Calculated properties

TaF5 adsorbed on a free monolayer of MoS2, coverage 0.72 per nm², intact by HSE06-D3//r2SCAN+rVV10 (remark: not checked against measurements; counts from the monomer, though the vapour can be largely dimers) => adsorption energy (negative if bound) -0.68 eV
benzene adsorbed on Si0.5Ge0.5(100)-(2×1), with one H on each dimer atom, coverage 0.82 per nm², intact by rev-vdW-DF2//r2SCAN+rVV10 (remark: not checked against measurements; one random arrangement of the alloy) => adsorption energy (negative if bound) -0.28 eV